Computed values

ErGdB3C2 in Pmmm, No. 47, 2 + 2 superlattice | hybrid DFT (HSE06) | calculated bandgap energy: 0.00 eV